At the r2SCAN on HSE06 geometries level, the complex formed by a native nitrogen interstitial and a native nitrogen interstitial (N<sub>i</sub>–N<sub>i</sub>) in wurtzite AlN (charge -1, spin 1/2, about C1 symmetry, nucleus: Al with 5 N at 1.93 to 2.04 Å, 2.04 Å from the atom with the most spin) (remark: the isotropic part lacks core polarization) shows an a<sub>iso</sub>(²⁷Al) of -4.88 MHz and an axial part b of the aluminum-27 hyperfine interaction (A∥ = A<sub>iso</sub> + 2b) of 3.59 MHz.
At the PBEsol on HSE06 geometries level, C on Al's site next to Cl on O's site in alpha-Al2O3 [R-3c] (charge +1, spin 1/2, about C1 symmetry, nucleus: Al with 6 O at 1.85 to 2.17 Å, 2.8 Å from the atom with the most spin) (remark: the isotropic part lacks core polarization) shows an a<sub>iso</sub>(²⁷Al) of 14.8 MHz and an axial part b of the aluminum-27 hyperfine interaction (A∥ = A<sub>iso</sub> + 2b) of 1.29 MHz.